Computed values

Calculations on Hg substituting for Ga (next to 5 Ga, 1 Sn and 6 Ti) in Ti4Ga5Sn [P4/m] (1 in 15) with r2SCAN+SOC (remark: doubtful: it includes the strain energy of another functional's geometry) yield a substitution energy of 0.82 eV. Calculations on a S dopant on a P site in tetragonal YCo2SiP [I4mm] (1/5 substitution) with hybrid DFT (HSE06) (remark: doubtful: it includes the strain energy of another functional's geometry) yield a substitution energy of 0.23 eV.